{"formula": "glassy ZnSnO3", "case": "one H2 molecule, closest guest–host pair H···O at 1.85 Å, in one cell's bottleneck centred 1.52 Å from the nearest atom of the glass without the guest", "xc": "rev-vdW-DF2 on r²SCAN+rVV10 geometries", "remark": "not checked against measurements; a learned potential made the glass; bonds of the glass change; for the intact gas, which may also react with the glass; one of the path's saddles is unconfirmed, so the barrier may be too low; a lower path may be missing", "permeation barrier (highest point on the lowest-barrier path through the glass, relative to the free gas) [eV]": 1.71, "migration barrier from the lowest-energy site to the highest saddle point on the most favorable path through the glass [eV]": 1.56}